First-principles data

Q: What does SCAN give for a sheet of Bi2Sb2Se3Te3?
A: The calculated band gap is 0.98 eV.

Task: estimate the PBE+D3(BJ) result for a selenium dopant on a phosphorus site in zinc-blende AlP (substituted fraction x = 1/27) (remark: doubtful: it includes the strain energy of another functional's geometry).
Answer: substitution energy 0.37 eV

Q: What does PBEsol give for a (100)-oriented ordered CdS0.4Se0.4Te0.2 surface in I-4m2, No. 119 (thickness t = 8.6 Å)?
A: The electron affinity is 4.27 eV.

Task: estimate the MACE-MPA-0 (machine-learned potential) result for Ba2TiSnO6 in P4mm, No. 99.
Answer: energy of formation -2.78 eV per atom

Q: What does RPBE give for a (001)-oriented ordered Ge0.5Si0.5O2 surface in P2_1, No. 4 (thickness t = 21.1 Å)?
A: The ionization potential is 7.91 eV.

Q: What does PET-OMat-S (machine-learned potential) give for the (010) surface of CrF2 in P21/c (6.9 Å film)?
A: The surface energy is 0.75 J/m².

Task: estimate the LDA result for a neutral boron monovacancy in BN in Fmm2, No. 42 (24-atom simulation cell, N-rich chemical potentials) (remark: doubtful: it includes the strain energy of another functional's geometry).
Answer: defect formation energy 7.18 eV

Task: estimate the PBE result for a neutral N vacancy (next to 3 V and 3 Zr) in ZrTiVN3 in P3m1 (24-atom cell).
Answer: density of states within about 0.4 eV of the Fermi level 0.501 states/eV per atom

Task: estimate the LDA result for a freestanding sheet of ordered Sn0.5Ge0.5Se2 in P2/m, No. 10 (3-layer stack) (remark: doubtful).
Answer: work function 5.99 eV

Task: estimate the r²SCAN result for a neutral sulfur monovacancy (next to 1 Mo and 2 Ta) in a sheet of TaWMoS6 (27-atom host supercell).
Answer: density of states within about 0.4 eV of the Fermi level 0.368 states/eV per atom

Q: What does PBE+D3(BJ) give for a neutral lithium-on-sulfur antisite defect (site 3 of 3) in LiTi3S6 in P-3m1, No. 164 (40-atom host supercell)?
A: The density of states within about 0.4 eV of the Fermi level is 0.444 states/eV per atom.

Q: What does r²SCAN give for the (0001) surface of InCu3O2 in R-3m (13.0 Å film)?
A: The ionization potential is 4.38 eV.

Task: estimate the r²SCAN result for a boron dopant on a phosphorus site in pyrite-type SiP2 (substituted fraction x = 1/16).
Answer: density of states within about 0.4 eV of the Fermi level 0.193 states/eV per atom

Task: estimate the r²SCAN result for Sn substituting for Al (next to 12 Al) in CuAl3 in P4/mmm (1 in 24).
Answer: lattice constant a 2.802 Å, lattice constant c 7.582 Å, mean distance from the doped site to its 12 nearest neighbours 2.926 Å and change in volume per atom 2.063 %

Task: estimate the PBE result for a freestanding sheet of ordered Ta0.5Nb0.5SSe in C2/m, No. 12 (2-layer stack).
Answer: density of states within about 0.2 eV of the Fermi level 0.512 states/eV per atom

Q: What does r²SCAN give for a neutral titanium monovacancy in Ba3TaTi2O9 in Cmmm, No. 65 (30-atom simulation cell, with respect to the elemental phases) (remark: doubtful: it includes the strain energy of another functional's geometry)?
A: The defect formation energy is 10.38 eV.